Compound  Space group  System  Functional  Remark  Result
loss of one I atom from adsorbed WI2 to the W(110) surface, leaving WI* and I*  -  -  harmonic transition-state theory on optB88-vdW//rev-vdW-DF2  the same calculation in rev-vdW-DF2 missed its lab check on barriers; a pose with a barely broken bond is lower; the barrier may be too low, as DFT didn't follow the whole path  log10 of the backward rate constant in s⁻¹ (300 °C, per site at unit coverages) 12.7
a-SiO2 (normal density, bond-switching model)  -  one Cl2 molecule, at one cell's lowest site, centred 3.1 Å from the nearest atom of the undisturbed glass, closest contact Cl to O 3.15 Å  r²SCAN+rVV10  not checked against measurements; the glass is a bond-switching model  solution energy (from the free gas, negative if bound) -0.49 eV; zero-point correction to the solution energy 0.02 eV
[Ca(C2H4O7P2)(H2O)5]²⁻(aq)  -  pentagonal bipyramidal, singlet, ligand bound by 2 phosphoryl O, protonated at alcohol O; ligand, in any protonation state: 1-hydroxyethane-1,1-diphosphonate  B3LYP-D4/C-PCM with 12 explicit outer waters  -  mean bond length from Ca to the ligand's phosphoryl O 2.338 Å; mean bond length from Ca to water 2.486 Å; number of hydrogen bonds donated to the outer waters 5; number of hydrogen bonds accepted from the outer waters 12
wurtzite ZnO  P63mc  N on O's site next to interstitial H, net spin 1 μB at charge +3 and 0 μB at charge +2  HISS  one charge is never the lowest (negative U); the pair isn't bound at some charges  mass-weighted displacement ΔQ between the charge states (+3/+2) 3.14 amu^½ Å; largest displacement of an atom between the charge states (+3/+2) 0.20 Å
MeOH adsorbed on bare Nb(110)  -  coverage 0.81 per nm², intact  RPBE  the same calculation in r2SCAN+rVV10 missed its lab check; at best metastable, as a reacted form is lower in r2SCAN+rVV10  adsorption energy (negative if bound) -0.32 eV
one Ge atom adsorbed on Si(111) with each topmost Si atom capped by a single Cl  -  -  HSE06//r²SCAN+rVV10  the same calculation in r2SCAN+rVV10 missed its lab check on barriers; the adatom is metastable, as it's lower once it enters or rearranges the surface; it may sink or react before it hops; the program warned about an electronic state  hopping diffusion barrier in the easiest direction 0.594 eV
Ta4N3  I4/mmm  migration of the Ru interstitial, vacancy-ordered rock-salt structure  PBEsol on r²SCAN geometries  not checked against measurements; a lower path may be missing  migration barrier (within the (001) plane) 3.06 eV; migration barrier (in all three dimensions) 3.75 eV; solution energy at the highest saddle (against bulk Ru) 8.99 eV
Cl-doped CdTe (F-43m, 9.0×10²⁰ cm⁻³, 6.25% of Te sites substituted)  -  periodic array of neutral dopants, at the undoped r2SCAN+rVV10 lattice, no spin-orbit coupling  TASK on r²SCAN geometries  not checked against measurements; the Fermi level is uncertain; the sampled k-points may miss some valleys  Fermi level above the conduction band edge 1.010 eV
(0001) LaF3  -  ligand transfer F* + HI → I* + HF, which hands I to a top La atom (originally bonded to 9 F), 1.33 nm² cell  ωB97M-V//r²SCAN+rVV10  r2SCAN+rVV10 missed its lab check on barriers; a higher saddle may lie on the way; a lower path may exist; other bonds change too; the saddle may be that of another motion  activation barrier (from the adsorbed state) -0.01 eV; transition-state energy (relative to the separated reactants) -0.29 eV; reverse barrier (from the adsorbed products) 0.43 eV
interstitial O near the interface of SiO2 on Si0.75Ge0.25(110) strained to Si  -  0.3 Å into the Si0.75Ge0.25 from interface 1, bonded to 2 Si at charge 0, bonded to 2 Si at charge -2  TASK  one site in one model; shallow levels aren't counted  stable charge across the gap of Si0.75Ge0.25 0.00 e
amorphous In-Ga-O with In:Ga = 1:2  -  In atom (bonded to 5 O and 1 H; to 6 O without the defect; 2.36 Å from the defect) at an O vacancy holding one H (charge -1; as H on metal; the missing O was bonded to 2 In and 1 Ga; nearest metals Ga at 1.6 Å, In at 2.4 Å, In at 2.5 Å, Ga at 3.2 Å and Ga at 3.4 Å)  HSE06 on r²SCAN geometries  such values missed their lab check, which had only other elements; a learned potential made the glass; metals trap two of the electrons, and in HSE06 such forms are almost never as stable as charge +1; includes a lasting rearrangement of the glass  quadrupole coupling C_Q of ¹¹⁵In 405 MHz
WF6 adsorbed on bare rutile GeO2(110)  -  coverage 0.93 per nm², intact  r²SCAN+rVV10  partly dissociated, with a bond stretched by over 18%  shortest bond from adsorbate W to surface O 2.03 Å; shortest bond from adsorbate F to surface Ge 1.83 Å; largest change in W-F bond length on adsorption 0.470 Å
amorphous indium gallium zinc oxide with an atomic ratio of In:Ga:Zn = 1:3:2  -  O atom (neighbours Ga at 1.82 Å (which has 4 O), Ga at 1.83 Å (4 O), Zn at 1.97 Å (4 O)), defect-free, quenched sample 5, 1 eV broadening, energy scale calibrated to ZnO's measured peak  r²SCAN with a full core hole  not checked against measurements; a learned potential made the glass  peak cross-section of the O K-edge absorption (1st of 2 peaks) 1.33 Mb; peak cross-section of the O K-edge absorption (2nd of 2 peaks) 0.46 Mb
fluorine at the coincidence-lattice interface of copper (111) with the titanium-terminated (111) face of TiN  -  one solute atom per 0.66 nm², matched at 4:3 surface cells, rotated by 30°, TiN strained by -2.4% and -2.4%  DFT (PBEsol)  not checked against measurements; an idealized interface, with no sites tried inside the TiN  segregation energy from a substitutional site in bulk Cu (negative if bound) (most stable site) -1.60 eV
Cl migration toward the interior of θ-CuAl2 at its Al-terminated (001) surface  -  1.4 Cl atoms/nm², from its most stable site up to 2.15 Å deep to that 2.15 to 5 Å deep  RPBE on rescaled rev-vdW-DF2 geometries  not checked against measurements  overall barrier (without zero-point energy) 0.64 eV
MoP  P-6m2  Mn migration by the vacancy mechanism, on Mo's site, paired with a vacancy of Mo  RPBE on r²SCAN geometries  -  magnetic moment of Mn (in the lowest state) 2.42 μB